Task: estimate the r2SCAN+rVV10 result for TaBO4 (space group I41/amd).
Answer: E_form -3.0 eV atom⁻¹

Task: estimate the DFT (r2SCAN) result for Cd5OSe4 (space group I-4m2).
Answer: E_form -0.8 eV atom⁻¹